DFT results

1. Sr2In2O5 (space group C2/m, No. 12): SevenNet-0 (machine-learned potential) (remark: without LO-TO splitting) highest Γ-point phonon frequency 530 1/cm
2. AuCu4Sn3 (space group Pmm2, No. 25), Sn_Au^0, 32 atoms/cell: GAM mean density of states in a window of roughly ±0.4 eV centred on EF 0.343 states/eV per atom